| Crystal | Symmetry | Case | Method | Remark | ρ(300 K) [micro-ohm cm] |
|---|---|---|---|---|---|
| rhombohedral ScLaS2 | #160 | with the lattice vectors of LaYS2 | r2SCAN | doubtful | 53.1 |